compound  space group  case  theory  remark  valence band maximum below the vacuum level [eV]
NaAg2Cl3  I4/mmm, tetragonal  (100)-oriented surface, film 7.8 angstroms in thickness  r²SCAN  -  5.65
Rb2K2BeAs2  R-3m, rhombohedral  (11-20)-oriented surface, film 8.5 angstroms in thickness  GGA-PBEsol  -  2.72
SnSi2Ge3  Cmc2_1, orthorhombic  (010)-oriented surface, 10.5 Å thick hydrogen-passivated film  LDA  -  3.68
NbSeI  F-43m, cubic  (001)-oriented surface, film 10.7 angstroms in thickness  GGA-PBEsol  -  4.65
RbGeF2Cl  P2_1/m, monoclinic  (010)-oriented surface, film 18.0 angstroms in thickness  HSE  -  6.57
CsHO  Pnma, orthorhombic  (100)-oriented surface, film 8.8 angstroms in thickness  r2SCAN+rVV10  -  3.79
FrLiMgTe2  I-4m2  (100) surface, 11.5 Å film  GGA-PBEsol  doubtful: the cells may differ in a second way, such as a distortion that only some of them made, so their differences needn't come from the stated change  4.47
RbK5P2  P3m1, trigonal  (11-20)-oriented surface, film 14.1 angstroms in thickness  HISS  -  2.34
Cu2HfS3  P2_1/m, monoclinic  (010)-oriented surface, film 9.1 angstroms in thickness  r²SCAN  -  5.19
LaYBi2  R-3m, rhombohedral  (11-20)-oriented surface, film 4.5 angstroms in thickness  r²SCAN  -  4.19
1T-CaI2  -  sheet, 1 layer thick  HSE12  -  7.65
KH2MnPO5  Pmn2_1, orthorhombic  (100)-oriented surface, film 5.7 angstroms in thickness  mTASK  not the ground state  4.30
alpha-Sn  -  (311)-oriented surface, 5.9 Å thick hydrogen-passivated film  SCAN+rVV10  -  5.11
LaTaN2O  P2_1/m, monoclinic  (010)-oriented surface, film 5.8 angstroms in thickness  r2SCAN+D3(BJ)-ATM  -  4.35
Cu2AlBS4  I-4  (100) surface, 10.1 Å film  GGA-PBEsol  -  5.68
YTlGeBr6  P312, trigonal  (11-20)-oriented surface, film 3.6 angstroms in thickness  r²SCAN  doubtful: the cell's symmetry or starting geometry may have kept it from a lower structure  6.76
Cu2CdSiS2Te2  Fmm2, orthorhombic  (110)-oriented surface, film 14.4 angstroms in thickness  GGA-PBEsol  -  5.05
Ba2InO3F  P4/nmm  (100) surface, 10.4 Å film  HSE  -  4.75
Lu2CAt2  P-3m1, trigonal  sheet, layer count 2  rVV10  -  4.36
Ag2HfCl6  P-31m  sheet, 3 layers  mTASK  doubtful: the cell may not be fully relaxed  7.03
HfGeO4  P2_12_12, orthorhombic  (010)-oriented surface, film 10.0 angstroms in thickness  MS0  -  6.69
BeCd3S4  I-42m, tetragonal  (100)-oriented surface, film 5.6 angstroms in thickness  LDA  -  5.92
Cd3Zn2S2Te3  R3m, rhombohedral  (11-20)-oriented surface, film 6.4 angstroms in thickness  GAM  -  5.41
FrKCl2  R-3m, rhombohedral  (11-20)-oriented surface, film 7.0 angstroms in thickness  HSE12s+SOC  -  6.27